Computed values

[LAK on r2SCAN geometries] a-InGaZnO4 (cooling rate 270 K/ps), Zn atom (bonded to 3 O; to 4 O without the defect; 3.02 Å from the defect) at an O vacancy (charge +2; the missing O was bonded to 1 In, 1 Ga and 2 Zn; nearest metals In at 2.4 Å, Zn at 2.4 Å, Ga at 2.6 Å, Zn at 3.0 Å and Zn at 3.2 Å) (remark: such values missed their lab check; a learned potential made the glass): electric quadrupole interaction constant C_Q(⁶⁷Zn) = 53.0 MHz